crystal  space group  system  functional  remark  result
amorphous multicomponent oxide with In, Ga and Zn cations in a mole ratio of 5:1:3  -  O atom (bonded to 3 In and 1 Zn at 2.02 to 2.31 Å), undefected host, quenched structure no. 3  LAK on r2SCAN geometries  such values missed their lab check; a learned potential made the glass  oxygen-17 quadrupolar coupling C_Q 2.91 MHz
third transition state in the aqueous cleavage of the Si-O bond of Si(OH)3-OZr(OH)3 (a cluster model of a silicate of Zr) by HF2⁻  -  3 further explicit waters, etchant at 1 mol/L, associative path; at this point: Si-O breaks  ωB97M-V/SMD//B3LYP-D4  -  Wiberg bond index of the Si–O bond to the leaving group 0.23; central Si atomic charge (IAO) 1.93 e; leaving-oxygen IAO charge -0.85 e
InGaZnO4 with an amorphous structure  -  H atom (neighbours Ga at 1.60 Å (which has 3 O), Ga at 2.12 Å (4 O); nearest O at 2.47 and 2.63 Å) at an O vacancy holding one H (charge -1; as H on metal; the missing O was bonded to 2 In and 1 Ga; nearest metals Ga at 2.1 Å, Ga at 2.3 Å, In at 2.6 Å, In at 2.8 Å and In at 3.5 Å)  DFT-r2SCAN  such values missed their lab check, which had only other elements; a learned potential made the glass; it may ionize in a larger cell; metals trap two of the electrons, and in HSE06 such forms are almost never as stable as charge +1  ²H quadrupole coupling constant C_Q 0.073 MHz; asymmetry ηQ of the quadrupole coupling tensor 0.08
clean (-111) surface of monoclinic ZrO2  -  ordered monolayer of the thiol C12H10S (R-SH → RS* + H*, R = biphenyl-4-yl, H* on a surface anion)  r2SCAN+rVV10 on rev-vdW-DF2 geometries  this kind of calculation missed its lab check; at one density or more, protons moved, so the layer isn't quite the equation's product  surface density that minimises the energy per molecule, of the two values 2.25 and 4.51 2.25 molecules/nm²
dissociative electron ionisation of an isolated AlFI molecule giving neutral AlF, I⁺ and 2 outgoing electrons  -  -  ωB97M-V//ωB97X-D3(BJ)  not checked against measurements  thermochemical threshold at 0 K 11.54 eV
amorphous-phase ZrSiO4  -  reaction Si-O + H2O → Si-OH + H-O of one molecule with one Si-O bond, at one 1.62 Å bond picked for a low product, with the attacked Si bonded to 4 O, and the leaving O to 1 Si and 2 Zr at angles of 90° and 171° to the bond, at the transition state  r2SCAN+rVV10  a learned potential made the glass; other bonds change too; the attacked bond doesn't fully break; a higher saddle may lie on the way  imaginary-mode wavenumber with the rest of the host held rigid 403 cm⁻¹; Si···O separation of the attacked centre and the leaving atom 1.66 angstrom; distance between the attacked Si and the O of the molecule 2.96 angstrom; O(molecule)–H(transferred) distance 1.58 angstrom; leaving O–transferred H separation 1.01 angstrom
bare Mo(110)  -  ordered monolayer of the phosphonic acid C18H39O3P (R-PO(OH)2 → RPO3* + H2, R = octadecyl), 4.77 molecules per nm², 1 per cell  optB88-vdW on rev-vdW-DF2 geometries  this kind of calculation missed its lab check; such changes were mostly too negative; noisy by about 0.05 eV  work function change upon coating -1.26 eV
Al,Sc-codoped polar orthorhombic (Pca2_1) HfO2 with Al on 6.25% and Sc on 6.25% of the cation sites and compensating vacancies on 3.12% of the O sites  -  zero stress, single Hf28Al2Sc2O62 SQS, lowest-energy unconstrained switching path found, 32 f.u. reversed  HSE06 on r2SCAN+rVV10 geometries  -  calculated band gap Eg (at the transition state) 5.74 eV
reaction AlClI⁺(g) → AlI⁺(g) + Cl(g)  -  -  ωB97M-V//ωB97X-D3(BJ)  not checked against measurements  reaction energy for dissociation at 0 K 4.31 eV
alpha-quartz SiO2  P3221  B on Si's site next to interstitial Cu, charge +1, C1 symmetry, local vibrational mode: the highest of 3  DFT-r2SCAN  its lab check passed, but had no case like this; may lie within the host's longitudinal optical band  harmonic wavenumber ν̃ 1267 cm⁻¹; harmonic LVM frequency for ¹⁰B instead of ¹¹B at the defect B site 1293 cm⁻¹; harmonic vibrational frequency with ¹⁸O substituted for ¹⁶O at an O site 1.39 Å from the defect B atom 1255 cm⁻¹
gaseous Nb2Cl6O2 in the saturated vapor over solid NbOCl3  -  chain compound of P-421m symmetry, 4 formula units per primitive unit cell  r2SCAN+rVV10//rev-vdW-DF2  the same calculation in rev-vdW-DF2 missed its lab check on differences between like compounds; melting and decomposition are ignored; the crystal's vibrations may need more k-points  vapour-phase mole fraction at the temperature where the vapour pressure reaches 1 Torr 8.5e-05
D0c Pt3Al  -  structure optimized with r2SCAN  LAK + Boltzmann transport with a constant relaxation time  the same calculation in r2SCAN missed its lab check on Hall coefficients for a constant mean free path; the lattice has imaginary phonons at 295 K in one or more functionals; the mean Hall coefficient's sign depends on the scattering that is assumed  ordinary Hall coefficient R0 at 295 K in a weak field parallel to a (negative for electron-like carriers) 0.627 ×10⁻¹⁰ m³/C; initial slope dρ_H/dB of the ordinary Hall resistivity at 295 K for B ∥ c (negative if electron-like) 2.38 ×10⁻¹⁰ m³/C; orientationally averaged weak-field ordinary Hall coefficient at 295 K 1.21 ×10⁻¹⁰ m³/C
La/Al co-doped SrTiO3 perovskite (1 La replacing Sr and 1 Al replacing Ti per 4 f.u.)  -  lowest-energy config. found, (110) film, ε_biaxial = 0%, SG P1  r2SCAN+rVV10  not checked against measurements; for one orientation of the dopants; its symmetry isn't settled  O character of the VBM 0.97; CBM Ti fraction 0.96
amorphous multicomponent oxide with In, Ga and Zn cations in a mole ratio of 2:1:1  -  In atom (neighbours O at 2.13, 2.13, 2.17, 2.17 and 2.21 Å; nearest metal Ga at 3.00 Å; 2.38 Å from the defect) at an O vacancy (charge +1; the missing O was bonded to 2 In and 2 Zn; nearest metals Zn at 1.9 Å, Zn at 2.0 Å, In at 2.4 Å, In at 2.5 Å and Ga at 3.3 Å)  HSE06 on r2SCAN geometries  a learned potential made the glass; it may ionize in a larger cell; this form is never the stable one in HSE06  s-like net spin within the atom's PAW radius 0.019 electrons; np↑ − np↓ within the atomic PAW sphere 0.012 electrons; d-orbital spin population in the atom's PAW sphere 0.004 electrons
bare Ru(0001) substrate  -  ordered monolayer of the phosphonic acid C8H19O3P (R-PO(OH)2 → RPO3* + H2, R = octyl), molecules packed at 3.97 per nm², 1 to a cell  rev-vdW-DF2  -  tail gauche bond count 0 per cell; mean number of adsorbate–substrate bonds 3 per molecule; average length of the bonds between the molecule's oxygen and surface ruthenium 2.04 angstrom
a 5-layer stack of WS2 in AbA BcB CbC AcA CaC stacking  -  sites lettered from the bottom, anions in capitals  HSE06 on r2SCAN+rVV10 geometries  not checked against measurements  average electrostatic potential at the atoms of layer 2 relative to those of layer 1 (layers numbered from the bottom) -42.2 mV; average electrostatic potential at the atoms of layer 3 relative to those of layer 2 (layers numbered from the bottom) 0.2 mV; average electrostatic potential at the atoms of layer 4 relative to those of layer 3 (layers numbered from the bottom) 49.4 mV; average electrostatic potential at the atoms of layer 5 relative to those of layer 4 (layers numbered from the bottom) -6.5 mV